Simulation summary

Formula; System; Functional; Remark; Solution energy (taking up rutile TiO2 and giving off monoclinic HfO2) [eV per Ti]; Change on doping in the vacuum-level step (face near the dopants minus far face) [eV]
a free-standing (001) film of 6 cation layers cut from antipolar orthorhombic (Pbca) Hf0.5Zr0.5O2; indexed on a 10.0 × 5.2 × 5.1 Å cell, Hf and Zr in alternate planes, bare, doped with 1 Ti for Hf per 53 Å² cell, dopants in the outermost cation layer; LDA on r2SCAN+rVV10 geometries; not checked against measurements; -0.564; 0.08